Calculated properties

* hexagonal As1 S1 (P6_3mc): MACE-MPA-0 (machine-learned potential) (remark: doubtful: it includes the strain energy of another functional's geometry) E_form 0.35 eV per atom; vs observed: As1 S1 (α, realgar, P21/c): formation enthalpy = -36 kJ/mol (298.15 K)